First-principles data

r2SCAN gives Cl on O's site in amorphous Ga-Zn oxide (Ga:Zn = 5:1) (charge -1, as a chloride ion, with two electrons trapped near it, with Cl bonded to Ga at 2.34 Å, Ga at 2.63 Å) (remark: a learned potential made the glass; the ion has left its site, so it's more like an interstitial near a neutral vacancy) a highest harmonic wavenumber of the defect with the host atoms frozen of 273 cm⁻¹ and a QTAIM charge of that Cl atom of -0.69 e. r2SCAN predicts that oxygen interstitial defect in amorphous In-Ga-Zn oxide of metal composition In:Ga:Zn = 2:1:1 (charge -2, as an oxide ion, with O bonded to Zn at 1.96 Å, Zn at 2.00 Å, Zn at 2.06 Å, In at 2.28 Å) (remark: a learned potential made the glass; a lower form exists) has a highest harmonic wavenumber of the defect with the host atoms frozen of 444 cm⁻¹ and a QTAIM charge of that O atom of -1.28 e.